According to PBE, C1 Si1 in Cm, #8 has a density of states within about 0.2 eV of the Fermi level of 0.139 states/eV per atom. At the MACE-MPA-0 (machine-learned potential) level, YScLa2O6 in P-3m1 shows a shear modulus (Hill average) of 21.34 GPa, a Young's modulus (Hill average) of 60.06 GPa, an elastic constant C11 of 168.0 GPa, an elastic constant C12 of 151.4 GPa, an elastic constant C13 of 64.73 GPa and an elastic constant C33 of 126.7 GPa. According to PBEsol, Bi2 Ge2 Se2 Te3 in Cm, #8 has a mean distance from the Bi site to its 6 nearest neighbours of 3.032 Å. According to PBE, C1 Hf1 N2 Ti2 in P3m1, #156 ((11-20)-plane biaxial strain: -1.5%) has a volume of 10.3 Å³ per atom.